compound; space group; case; functional; shortest P-Cu distance [Å]; displacement of P off the lattice site [Å]
copper; No. 225; substitutional Si-P pair (both on Cu sites), supercell of 108 sites, pair distance 2.89 Å, ideal sites 2.53 Å apart, 4 shared host neighbours; r²SCAN; 2.37; 0.21